Simulation summary

Task: estimate the DFT (r2SCAN) result for Te on Rh's site at the coherent twin boundary on (111) in Rh [Fm-3m].
Answer: Bader charge on Te at the site closest to the fault plane 0.44 e, distance between tellurium and its closest atom, for Te on the site nearest the fault plane 2.725 Å, tellurium Bader net charge away from the fault (bulk-like site) 0.44 e, Te nearest-neighbour distance far from the fault plane 2.722 Å and defect relaxation volume away from the fault, in the bulk-like region 6.1 Å^3

Q: What does HSE06 (partly with r2SCAN force constants) + T-matrix and Boltzmann transport give for gold at the aluminum position (Au_Al) in α-aluminum(III) oxide (defect charge -2, Au in a relaxed off-site position, scattering by free carriers excluded, 1e20 defects per cm³, mean over crystal directions) (remark: the same calculation in r2SCAN missed its lab check on dopants that give free carriers)?
A: The phonon thermal conductivity at 300 K with the defect's mass mismatch but unchanged force constants is 26.4 W m⁻¹ K⁻¹.

Task: estimate the RPBE on rescaled rev-vdW-DF2 geometries result for one Pd atom filling a single Al vacancy 4.9 Å beneath the Al/Sc-terminated (111) facet of Al3Sc (remark: the same calculation in rev-vdW-DF2 missed its lab check on pure metals).
Answer: E_f(Pd_Al) with respect to solid Pd and Al -0.92 eV

Task: estimate the ωB97M(2) with measured sublimation enthalpies result for the reaction Ru(Me-amd)2(CO)2(g) + 7/2 CH3OH(g) → Ru(s) + 11/2 CO(g) + 2 N2(g) + 8 CH4(g) (Me-amd: N,N'-dimethylacetamidinate) (remark: the same calculation in ωB97M-V missed its lab check).
Answer: enthalpy change of the reaction at 298 K -2.18 eV

Task: estimate the DFT (PBEsol) result for interstitial oxygen at the (101)/[010] symmetric tilt boundary in θ-phase CuAl2 (0.92 nm² per solute atom) (remark: not checked against measurements; a lower structure of the clean boundary exists).
Answer: Rice-Wang ΔW_sep per solute, most favorable free-surface site on either side of the fracture (< 0 embrittling) 0.30 eV

Q: What does RPBE//rev-vdW-DF2 give for SiF3CH3 adsorbed on the Si-terminated Mo3Si(110) surface (remark: the same calculation in rev-vdW-DF2 missed its lab check)?
A: The E_ad (negative = bound) is 0.15 eV and the formation energy relative to CH4(g), SiH4(g), HF(g) and H2(g) is -3.22 eV.

Task: estimate the DD-PBE0 on r2SCAN geometries result for interstitially incorporated Zn in amorphous SiO2 (charge q = +2, E_F − E_VBM = E_g/2, mean of the per-cell minimum-energy sites) (remark: not checked against measurements; a learned potential made the glass).
Answer: formation energy with μ_Zn set to the energy of an isolated Zn atom 0.15 eV

Task: estimate the DFT (r2SCAN) result for a single water molecule incorporated molecularly or as two hydroxyl groups in amorphous indium gallium zinc oxide (In:Ga:Zn = 3:2:1) (at a site beside a void where it rests at charge 0 as two hydroxyls, with O bonded to In at 2.19 Å, In at 2.27 Å, In at 2.38 Å, and O bonded to Ga at 1.96 Å, Ga at 2.02 Å, Fermi level at the conduction band minimum, against water vapour) (remark: a learned potential made the glass; not checked against measurements, and a related check on crystals missed; without dispersion; one site in one model).
Answer: E_form, charge state 0 -0.58 eV

Q: What does rev-vdW-DF2//r2SCAN+rVV10 give for the reaction O-H* + HfCl4 → O-HfCl3* + HCl at a full inhibitor layer of acetic acid (bound by AcOH + OH* → C2H3O2* + H2O; 3.4 per nm²), less one molecule per cell, on amorphous SiO2 with 4.1 OH/nm² (1.45 nm² of surface per supercell) (remark: not checked against measurements; one patch of a glass that a learned potential made; the slab has a lower form)?
A: The transition-state energy referenced to the reactants at infinite separation is -0.27 eV, the activation barrier from the adsorbed state is 0.74 eV, the ΔE_TS, inhibited minus uninhibited surface, each at its best site is 0.20 eV, the ΔE, separated reactants → adsorbed products is -0.55 eV and the E(separated products) − E(separated reactants) is -0.32 eV.

Q: What does B2GP-PLYP-D3(BJ)//ωB97X-D3(BJ) give for gaseous ZrH4 (name: zirconium tetrahydride) (remark: not checked against measurements)?
A: The VIE is 10.98 eV, the adiabatic ionization energy (rearranged cation) is 8.27 eV, the vertical electron affinity is 0.57 eV, the adiabatic electron affinity EA_ad is 0.87 eV and the anion VDE is 1.07 eV.

Q: What does r2SCAN+rVV10 give for antipolar orthorhombic (Pbca) ZrO2 (clamped to the polar phase's (111) plane at +3% biaxial strain, in its own lowest orientation) (remark: not checked against measurements)?
A: The minimum pseudocubic lattice parameter is 5.109 Å, the pseudocubic lattice parameter b_pc, with a_pc ≤ b_pc ≤ c_pc is 5.140 Å and the longest pseudocubic lattice constant is 5.327 Å.

Task: estimate the r2SCAN+rVV10 result for a 6-atom Ti cluster on bare TiN(111), ending in Ti (putative global minimum, unreacted with the surface) (remark: this method missed its lab check; a larger cell may hold a lower, longer shape; the slab's magnetism may be an artefact).
Answer: cluster binding energy per atom vs. separated adatoms on the surface (positive = bound) 0.20 eV, detachment energy of one atom to an isolated adatom 0.17 eV, E_form per atom (vs. bulk metal) 0.26 eV, cohesive energy per atom of the adsorbed cluster, including its bonding to the surface, vs. free atoms (positive = bound) 4.62 eV, E_4 + E_2 − E_N (adsorbed clusters, N the total number of atoms) 0.70 eV and E_3 + E_3 − E_N (adsorbed clusters, N the total number of atoms) 0.56 eV

Task: estimate the HISS result for an O vacancy near the interface of SiO2 on the polar faces of GaN (2.7 Å into the amorphous SiO2 from interface 2, the N face, (000-1), of GaN against SiO2, at a site bonded to 2 Si, Fermi level at the VBM of GaN, against O2 molecules) (remark: one site in one model; not converged with the cell's size; not checked against measurements).
Answer: E_form(q = +2) -1.23 eV

Task: estimate the harmonic transition-state theory on rev-vdW-DF2 result for the surface reaction Ru(OH)* + H* → Ru* + H2O* on the Al-terminated RuAl(100) surface (remark: this method missed its lab check on barriers; a lower path, on which other bonds change too, may exist).
Answer: log10 k_fwd (s⁻¹ per site, unit coverages) at 200 °C -0.7, log10 k_fwd (s⁻¹ per site, unit coverages) at 300 °C 1.5, log10 k_fwd (s⁻¹ per site, unit coverages) at 400 °C 3.1 and log10 k_b (s⁻¹ per site, unit coverages) at 300 °C 7.5

Task: estimate the DFT (r2SCAN) result for cadmium at the tin position (Cd_Sn) in cassiterite (tin(IV) oxide) (remark: the spin is unsure).
Answer: no. of unpaired e⁻ (charge 0) 2, no. of unpaired e⁻ (charge -1) 1, no. of unpaired e⁻ (charge -2) 0.0, local magnetic moment on the Cd atom in charge state 0, within its PAW sphere 0.23 μB and local magnetic moment on the Cd atom in charge state -1, within its PAW sphere 0.14 μB

Q: What does HSE06 on r2SCAN geometries give for interstitially incorporated Cd in amorphous SiO2 (charge state 0, averaged over cells) (remark: not checked against measurements; a learned potential made the glass)?
A: The ΔE‡ for 10 Å migration from the lowest-energy site is 1.58 eV.

Q: What does scalar-relativistic PBE0 give for an isolated pair of neutral H and P atoms (lowest electronic state found, relative to the separate atoms) (remark: not checked against measurements)?
A: The energy relative to the separated atoms at R = 0.6 Å is 34.99 eV, the energy relative to the separated atoms at R = 0.7 Å is 19.62 eV, the energy relative to the separated atoms at R = 0.8 Å is 10.12 eV, the energy relative to the separated atoms at R = 0.9 Å is 4.297 eV, the energy relative to the separated atoms at R = 1 Å is 0.775 eV and the energy relative to the separated atoms at R = 1.1 Å is -1.295 eV.

Task: estimate the HSE06 on r2SCAN geometries result for an O atom (neighbours Zn at 1.94 Å (which has 4 O), In at 2.11 Å (5 O), In at 2.17 Å (6 O), In at 2.17 Å (6 O); 2.59 Å from the defect) at interstitial H (charge 0; as H on metal; nearest metals Zn at 1.7 Å, In at 2.7 Å, In at 2.7 Å, In at 2.8 Å and In at 3.0 Å) in a-InGaZnO (In:Ga:Zn = 4:1:1) (remark: a learned potential made the glass; this form is never the stable one in HSE06).
Answer: local s spin magnetization inside the PAW sphere 0.003 electrons and atomic p spin population (PAW sphere) 0.047 electrons

Q: What does transition-state theory on HSE06-D3(BJ)//r2SCAN+rVV10 give for HfCl4 adsorbed on a full inhibitor layer of methanesulfonic acid (bound by MeSO3H + NH2* → CH3SO3* + NH3; 3.4 per nm²), less one molecule per cell, on a-Si3N4 with an areal density of 4.3 per nm² for NH2 and 4.3 per nm² for NH (1.16 nm² of surface per supercell) (remark: not checked against measurements; a better pose may have been missed; one patch of a glass that a learned potential made; the slab has a lower form; with estimated vibrations)?
A: The molecular desorption activation energy from the local Arrhenius slope at 250 °C is 1.39 eV, the log10 of the rate coefficient for molecular desorption in s⁻¹ at 150 °C is 1.6, the log10 of the rate coefficient for molecular desorption in s⁻¹ at 250 °C is 4.8 and the log10 of the rate coefficient for molecular desorption in s⁻¹ at 350 °C is 7.0.

Q: What does DFT (r2SCAN) give for a Zn atom (bonded to 4 O; 3.39 Å from the defect) at an O vacancy holding one H (charge -1; as H on metal; the missing O was bonded to 2 Ga and 1 Zn; nearest metals Ga at 1.9 Å, Zn at 2.1 Å, Ga at 2.7 Å, Ga at 3.1 Å and Zn at 3.4 Å) in amorphous InGaZnO4 (remark: not checked against measurements; a learned potential made the glass; it may ionize in a larger cell; metals trap two of the electrons, and in HSE06 such forms are almost never as stable as charge +1; without the cell's charged background, about 0.2 eV higher per unit of positive charge; with the core hole its sign may differ)?
A: The initial-state Zn 1s core-level binding energy shift relative to the Zn average in the defect-free film is -0.11 eV and the initial-state contribution to the Zn 1s binding energy shift, referenced to the same atom with no defect present is -0.12 eV.

Task: estimate the rev-vdW-DF2 result for NiCp2 adsorbed on Si-terminated NiSi2(111).
Answer: vibrational zero-point energy change accompanying adsorption 0.04 eV, net adsorbate charge (Bader partitioning of the electron density) -0.92 e, Δφ on adsorption at 1.54 nm² per adsorbate -0.46 eV and highest-frequency harmonic mode of the adsorbate 3158 1/cm

Q: What does DFT (r2SCAN) give for an In atom (neighbours O at 2.09, 2.09, 2.10, 2.19 and 2.51 Å; nearest metal Zn at 3.16 Å; 4.92 Å from the defect) at an O vacancy (charge +1; the missing O was bonded to 2 In and 2 Zn; nearest metals In at 2.0 Å, Zn at 2.1 Å, In at 2.5 Å, Zn at 2.6 Å and Zn at 3.4 Å) in a-In-Zn-O (cation ratio In:Zn = 1:5) (remark: not checked against measurements; a learned potential made the glass; it may ionize in a larger cell; this method's Ga and In couplings were 30 to 70% too small in two measured radicals; the isotropic part lacks core polarization; this form is never the stable one in HSE06)?
A: The isotropic hyperfine constant A_iso of ¹¹⁵In is 91.5 MHz, the principal hyperfine parameter A_ii of ¹¹⁵In (smallest in magnitude) is 90.6 MHz, the ¹¹⁵In HFCC (intermediate-magnitude principal component) is 90.7 MHz and the ¹¹⁵In hyperfine interaction along the principal axis of strongest coupling is 93.4 MHz.

Q: What does r2SCAN+rVV10 give for a free-standing rutile (P42/mnm) TiO2(001) slab with 9 cation layers (unpassivated) (remark: not checked against measurements)?
A: The average bond length d_avg in cation layer 1 from the surface (mean of both sides of the slab) is 1.823 Å, the average bond length d_avg in cation layer 2 from the surface (mean of both sides of the slab) is 1.943 Å, the average bond length d_avg in cation layer 3 from the surface (mean of both sides of the slab) is 1.925 Å, the average bond length d_avg in cation layer 4 from the surface (mean of both sides of the slab) is 1.944 Å and the average bond length d_avg in cation layer 5 from the surface (mean of both sides of the slab) is 1.949 Å.

Q: What does r2SCAN+rVV10 give for the reaction PHC(CH3)3* → PH* + H* + CH2C(CH3)2(g) (β-hydride elimination; the group's β H atom goes to a surface Si atom that is three or more bonds from its site) at the two atoms of one dimer (Si-PHC(CH3)3 and Si-H) on otherwise clean silicon (001)-(2×1) surface (slab model with a 2.36 nm² lateral cell) (remark: not checked against measurements; the surface rearranged as it relaxed)?
A: The energy change of reaction, final state = separated products is 0.74 eV, the reaction energy ΔE before by-product desorption, products adsorbed is 0.36 eV and the energy needed to release the adsorbed product into the gas phase is 0.38 eV.